DFT results

Hf(MeCp)2N adsorbed on Hf/N-terminated HfN(100) by RPBE//rev-vdW-DF2 (remark: the same calculation in rev-vdW-DF2 missed its lab check; an adsorbate's ring lies on the surface, and has nearly left its metal) -> formation energy relative to Hf(s), CH4(g), NH3(g) and H2(g) 12.96 eV